| crystal | space group | theory | bulk elastic modulus [GPa] |
|---|---|---|---|
| LaInS2 | R-3m, #166 | DFT-PBEsol | 44 |